1. reduced-density amorphous InGaZnO4 (ρ = 4.75 g cm⁻³), O atom (bonded to 3 In and 1 Zn; 3.71 Å from the defect) at an O vacancy holding one H (charge -1; as H on metal; the missing O was bonded to 1 In, 1 Ga and 1 Zn; nearest metals In at 2.0 Å, Zn at 2.0 Å, Ga at 2.0 Å, Ga at 3.0 Å and Zn at 3.7 Å): r2SCAN (remark: such values missed their lab check; a learned potential made the glass; it may ionize in a larger cell; metals trap two of the electrons, and in HSE06 such forms are almost never as stable as charge +1) ¹⁷O C_Q -2.49 MHz, EFG asymmetry parameter η 0.61